ligand redistribution ReF$_{6}$(g) + Al(CH$_{3}$)$_{3}$(g) → Re(CH$_{3}$)F$_{5}$(g) + Al(CH$_{3}$)$_{2}$F(g); ωB97X-D3(BJ); Re-C bond length in the first product (bond formed by the reaction) 2.08 Å; Mayer bond order between the newly bonded Re and C atoms in the first product 1.08; Hirshfeld stockholder charge on the first product's rhenium atom 0.84 e; r(Al–F) for the bond formed in the second product 1.67 Å; Mayer bond order of the new Al-F bond in the second product 1.06; Hirshfeld atomic charge of Al in the second reaction product 0.65 e
2H-WSe2 (P63/mmc) with P on 6.25% of the Se sites (2.0×10²¹ cm⁻³), bulk layered crystal, periodic array of neutral dopants, at the undoped r2SCAN+rVV10 lattice, site symmetry 3m; r²SCAN+rVV10 (remark: not checked against measurements); mean nearest-neighbour distance of phosphorus 2.401 Å; P off-centering distance 0.09 Å; mean bond distance between the atom to be replaced and its first neighbours in the perfect host crystal 2.533 Å
amorphous In-Ga mixed oxide with a molar In-to-Ga ratio of 2:1, O atom (bonded to 2 In and 1 Ga at 1.83 to 2.30 Å), undefected host, quenched structure no. 1; LAK on r²SCAN geometries (remark: such values missed their lab check; a learned potential made the glass); ¹⁷O NMR quadrupolar coupling parameter C_Q 4.89 MHz
SiF(OH)⁻ formation by electron attachment to gas-phase SiOF(OH) with loss of a neutral oxygen atom; ωB97M-V//ωB97X-D3(BJ) (remark: not checked against measurements); thermochemical threshold at 0 K 5.50 eV
anatase TiO$_{2}$(101) fluorinated to 10.3 F per nm², reaction Ti(hfac)3* + F* + Hhfac(g) → Ti(hfac)4* + HF(g) at a top Ti atom (originally bonded to 4 O and 2 F), cell area 1.16 nm²; HSE06-D3(BJ)//r²SCAN+rVV10 (remark: not checked against measurements; a state may be metastable; crowded by its periodic images); reaction energy of ligand uptake 0.89 eV
pair of neutral Cd and I atoms in vacuum, lowest-lying state found, central collision (b = 0), energy in the centre-of-mass frame; scalar-relativistic CCSD(T) (remark: not checked against measurements); turning-point distance for a collision energy of 1 eV 2.142 Å; turning-point distance for a collision energy of 3 eV 2.012 Å; turning-point distance for a collision energy of 10 eV 1.786 Å; turning-point distance for a collision energy of 30 eV 1.532 Å; turning-point distance for a collision energy of 100 eV 1.243 Å
β-Si$_{3}$N$_{4}$(0001) with 6.0 NH$_{2}$/nm² and 6.0 NH/nm², band of the Si-N stretch of NH2 bonded to Si (mixed with the motion of the slab's own bonds; 2 modes per cell) at the reacting site before the step N-H* + SiMe2(NMe2)2 → N-SiMe(NMe2)2* + CH4, simulation cell of 1.5 nm²; PBEsol (remark: not checked against measurements; rough, from few k-points); total in-plane IR intensity per cell (both components added) 250 km/mol
alpha-Al2O3 (space group R-3c), C on Al's site next to interstitial O, charge -3, C1 symmetry, local vibrational mode: the 3rd highest of 3; r²SCAN (remark: its lab check passed, but had no case like this); vibrational frequency in the harmonic approximation 1017 1/cm; vibrational frequency in the harmonic approximation with the defect's C labelled as ¹³C rather than ¹²C 1011 1/cm; harmonic frequency ω with the defect oxygen atom labeled as ¹⁸O instead of ¹⁶O 998 1/cm; harmonic vibrational frequency with ¹⁸O substituted for ¹⁶O at an O site 1.27 Å from the defect C atom 994 1/cm
Lu-doped monoclinic HfO$_{2}$ (P21/c) with Lu on 12.5% of cation sites and charge-compensating vacancies on 3.12% of O sites, zero pressure, one Hf$_{28}$Lu$_{4}$O$_{62}$ SQS; LDA; one third of the trace of the static dielectric tensor at fixed strain 16.6; smallest principal value of ε$_{r}$^S (static) 14.1; intermediate principal static dielectric constant at constant strain 17.0; maximum principal static dielectric constant, strain-clamped 18.5
amorphous In-Zn mixed oxide with a molar In-to-Zn ratio of 1:5, H atom (of a hydroxyl; nearest O at 0.969 and 2.08 Å; its O has Zn at 1.97 Å (which has 5 O), Zn at 2.03 Å (5 O), Zn at 2.10 Å (5 O)) at interstitial H (charge +1; as a hydroxyl; nearest metals Zn at 2.4 Å, Zn at 2.5 Å, Zn at 2.6 Å, Zn at 2.6 Å and Zn at 2.7 Å); HSE06 on r²SCAN geometries (remark: such values missed their lab check, which had only other elements; a learned potential made the glass; includes a lasting rearrangement of the glass); ²H quadrupole coupling C_Q (eQV_zz/h) 0.283 MHz; electric field gradient asymmetry parameter 0.03
peroxide state of self-trapped holes (charge +2) in amorphous In-Ga oxide with cation ratio In:Ga = 1:5, on atoms at most a few Å from an O site at the VB maximum, starting Ga–O bond distances 1.84/1.89/1.95 Å; HSE06 (remark: a learned potential made the glass; not checked against measurements, and a related check on crystals missed; a single hole may be bound too weakly; one site in one model); correlation energy U including structural relaxation -0.83 eV
amorphous indium gallium zinc oxide with an atomic ratio of In:Ga:Zn = 3:1:1, O atom (bonded to 3 In at 2.07 to 2.13 Å), undefected host, quenched structure no. 1; HSE06 on r²SCAN geometries (remark: such values missed their lab check; a learned potential made the glass); ¹⁷O NMR quadrupolar coupling parameter C_Q -3.84 MHz
amorphous In-Ga mixed oxide with a molar In-to-Ga ratio of 3:1, O atom (bonded to 1 In and 2 Ga; 2.87 Å from the defect) at interstitial H (charge +1; as a hydroxyl; nearest metals In at 2.8 Å, Ga at 2.9 Å, In at 2.9 Å, In at 3.1 Å and In at 3.1 Å); LAK on r²SCAN geometries (remark: such values missed their lab check; a learned potential made the glass; includes a lasting rearrangement of the glass); ¹⁷O NMR quadrupolar coupling parameter C_Q 5.22 MHz
WSi$_{2}$ (space group #139), freestanding 0.59-nm-thick (101)-oriented thin film, 6 atomic layers thick, Si surface and W subsurface layers 0.99 Å apart on each side before relaxation, [010] transport at 300 K, resolved by projection onto atom-centered spheres; r²SCAN; layer-resolved ballistic conductance fraction (layer 1 from the top, Si plane) 8.6 %; layer-resolved ballistic conductance fraction (layer 2 from the top, W plane) 37.7 %; layer-resolved ballistic conductance fraction (layer 3 from the top, Si plane) 3.7 %
Ag_4 cluster on the bare buckled-dimer Si(100) surface in its p(2×2) cell, before reaction with the surface; PBEsol (remark: the same calculation in r2SCAN+rVV10 missed its lab check; may include a change of the surface itself); energy of the heaped or upright form less the flat-lying form 1.08 eV
amorphous SiOCN network in which 11% of the atoms are hydrogen (simulation cell Si$_{40}$O$_{40}$N$_{18}$C$_{10}$H$_{14}$), reaction Si-C + H2O → Si-OH + H-C of one molecule with one Si-C bond, at a representative 1.86 Å Si–C bond, attacked Si coordinated by 2 O, 1 N and 1 C, leaving C by 2 H and 2 Si at 109°, 110° and 112° to the bond; r²SCAN+rVV10 (remark: not checked against measurements; the glass is a bond-switching model); insertion energy of the intact molecule from the gas phase to a site beside the bond in the empty glass -0.80 eV
Si substituting for Al at the Σ7 (321)[-111] symmetric tilt grain boundary in CsCl-type RuAl, 1.0 solute atoms per nm²; r²SCAN (remark: not checked against measurements); segregation energy from the same sort of site in bulk RuAl (negative if bound) at the most stable site -0.24 eV
clean Ag(111), etch step SF6(g) → 3 F (each on 2 Ag) + SF3 (near the surface, with no covalent bond to it), where the SF3 is held as a cation (SF6 breaking its S-F bond), cell area 1.15 nm²; r²SCAN+rVV10 (remark: not checked against measurements; a structure isn't fully relaxed); activation energy from the adsorbed state 0.44 eV; TS energy relative to separated reactants 0.17 eV; reverse activation energy 1.91 eV; overall activation barrier (maximum energy increase from any state to a subsequent one) 0.44 eV
an O vacancy near the interface of nitrided SiO2 on the polar faces of 4H-SiC, 0.4 Å into the amorphous SiO2 from interface 1, the Si face, (0001), of 4H-SiC against nitrided SiO2, total charge 0, reaction: Si-Si + H2 → Si-H + H-Si; RPBE (remark: one path at one site in one model; may include a change elsewhere in the stack; not checked against measurements); activation energy of the forward reaction 2.03 eV; reverse activation energy 1.94 eV; ΔE = E$_{final}$ − E$_{initial}$ 0.09 eV
gaseous triethylphosphine (PEt3), C atom (bonded to 3 H and C; one of 3 alike), in the isolated-molecule limit; HSE06 ΔSCF on r²SCAN+rVV10 geometries; C 1s binding energy (referenced to the vacuum level, calibrated to one measured line) 290.50 eV; C 1s BE shift from C with 4 bonded H neighbors in CH$_{4}$ vapor -0.34 eV
C2H4 adsorbed on bare α-quartz SiO2(0001), closed by siloxane bridges, coverage 0.70 per nm², intact; r²SCAN+rVV10; smallest interatomic distance between non-bonded adsorbate H and surface O atoms 2.77 Å; largest Δd(C-H) on adsorption 0.001 Å; largest C-C bond length change upon adsorption 0.000 Å
H$_{2}$O adsorbed on Pt(111)-(2×2)-O with 0.25 ML O in fcc hollows, non-dissociative adsorption, θ = 0.94 nm⁻²; r²SCAN+rVV10; adsorbate net charge from Bader analysis 0.11 e; ΔΦ$_{ads}$ -0.54 eV
CoSi$_{2}$, close-packed A-step edge (square microfacet) on the (111) face, CaF2 structure, single-trilayer step on unreconstructed (113) vicinal, complete Si/Co/Si terraces of width 5.4 Å, next-to-lowest-energy PBEsol edge termination at the center of the chemical potential window, 5-coordinate Si as its least coordinated site, stoichiometry preserved; RPBE on rescaled PBEsol geometries (remark: such dipoles came out smaller than the few measured ones); electric dipole moment of one repeat length of step (positive for work function change ΔΦ < 0) 0.139 D
clean W(110), reaction [C8H20NSi]* + Hf(NMe2)4 → NMe2* + [C8H20NSi]Hf(NMe2)3* (Hf(NMe2)4 = tetrakis(dimethylamido)hafnium) at a full inhibitor layer of butyl(dimethylamino)dimethylsilane (bound by SiMe2(nBu)(NMe2) → SiC8H20N* + ½ H2; 2.0 per nm²), less one molecule per cell,, supercell area of 1.48 nm²; r²SCAN+rVV10 (remark: an unconfirmed saddle); Bader partial charge on the reacting W atom in the transition-state structure 0.26 e; Bader partial charge on the reacting Hf atom in the transition-state structure 2.39 e